Calculations on a neutral S vacancy (V_S) (site 1 of 7) in ZrHf3S7Se [Pm] (24-atom supercell) with rVV10 (remark: doubtful) yield a net spin moment of the cell of 0.262 μB and a largest spin moment on one atom of 0.035 μB.
With DFT-PBEsol, we obtain for a Cr-on-Si substitution (Cr_Si) in thortveitite-type Y2Si2O7 (x_Cr = 16.7%) a net spin moment of the cell of 2 μB and a largest spin moment on one atom of 1.521 μB.
Calculations on a neutral P vacancy (V_P) (site 3 of 8) in ordered In0.375Al0.625P [R3m] (48-atom supercell) with DFT (LDA) (remark: doubtful: the moment doesn't fit the electron count, so bands are partly filled on this k-mesh) yield a net spin moment of the cell of 0.741 μB and a largest spin moment on one atom of 0.171 μB.
Calculations on Ti substituting for In (site 2 of 5) in In5GaAs2Sb4 [Cm] (1 in 15) with vdW-DF (remark: doubtful: the moment doesn't fit the electron count, so bands are partly filled on this k-mesh) yield a net spin moment of the cell of 0.833 μB and a largest spin moment on one atom of 0.887 μB.